compound, space group, system, method, result, experimental value
Hf35Al12N25, "C2/m, No. 12", -, r2SCAN, energy above competing phases 36 meV/atom; cohesive energy 6.80 eV/atom; states at Fermi level 0.24 per eV per atom, -
K3Ir6Ge5Si, Imm2, -, r2SCAN, density 9.34 g/cm³; energy above competing phases 28 meV/atom; cohesive energy 5.02 eV/atom; states at Fermi level 0.34 per eV per atom, -
V3WRe3Os2Al, I4/mmm, -, r2SCAN, density 15.41 g/cm³; cohesive energy 6.80 eV/atom; states at Fermi level 0.386 per eV per atom, -
Sr4LiNaRb2I12, "C2/m, No. 12", -, HSE06, calculated band gap 4.97 eV, -
SrGaPO, R3m, -, "derived from HSE06, and from the study of doping limits (r2SCAN+rVV10, against HSE06's band edges)", span between the two doping limits 2.51 eV, -
AuScS2, R-3m, P on S's site, "the study of a defect (r2SCAN, along one configuration coordinate)", room-temperature width of the acceptor's emission band 0.34 eV; defect's Huang-Rhys factor 9.1, -
BeZn3Se4, "I-42m, No. 121", -, r2SCAN+rVV10, bulk modulus 71 GPa, -
CsLaY2F10, I4/mmm, (101) surface, band alignment in G0W0 (on r2SCAN's bands), ionisation energy by G0W0 at the most stable face 11.11 eV; electron affinity by G0W0 at the most stable face -0.58 eV, -
PtY2Si6, "Cmce, No. 64", (010) surface, r2SCAN, work function 4.23 eV, -
NiAs-type AlAs, P63/mmc, -, r2SCAN, shear modulus 43 GPa; Young's modulus 111 GPa, "AlAs (F-43m): shear modulus = 44 GPa, Young's modulus = 116 GPa"
ZnNi5Te2, "I4/mmm, No. 139", -, r2SCAN, volume 16.9 Å³/atom, -
WNb7Al7MnO32, "Pm, No. 6", -, r2SCAN, bulk modulus 183 GPa, -
HfTi2N3, C2/m, -, r2SCAN, volume 10.3 Å³/atom, -
NaMn2V2P3O12, "C2/c, No. 15", -, r2SCAN+U, volume 11.2 Å³/atom, -
Sn7HfMg7GeF48, "P1, No. 1", -, r2SCAN, hole self-trapping energy 1.72 eV; depth of the self-trapped hole's level 3.27 eV, -
AlRe4WV2, "I4/mmm, No. 139", (101) surface, r2SCAN, work function 4.71 eV, -
MgHfN2, R-3m, -, r2SCAN, density 8.54 g/cm³; energy above competing phases 13 meV/atom; cohesive energy 6.08 eV/atom, -
Ag20Ge10OS20, P-1, (001) surface, r2SCAN, surface energy 0.38 J/m2, -
Mo6N7, "P63mc, No. 186", -, r2SCAN, formation energy -0.46 eV/atom, -
Mo2Na2O7, "Cmce, No. 64", -, r2SCAN, volume 14.2 Å³/atom, -
Hf2GeTe2, "P-3c1, No. 165", (0001) surface, r2SCAN+rVV10, surface energy 0.16 J/m2, -
AuBO3, "P21/m, No. 11", -, r2SCAN+rVV10, volume 11.8 Å³/atom, -
Ti7MgLu15SbO40, "P1, No. 1", -, r2SCANh, density 7.00 g/cm³; energy above competing phases 87 meV/atom, -
Al2La, "P63/mmc, No. 194", -, r2SCAN, formation energy -0.52 eV/atom, Al2La (Fd-3m): formation enthalpy = -150.7 kJ/mol